crystal & system & functional & remark & hopping barrier within the (0 0 1) plane [eV] \\
\hline
CSi & migration of the Co interstitial, 4H, q=+1, unpaired electrons: 2 & RPA+ on r2SCAN's orbitals & this method missed its lab check & 2.05 \\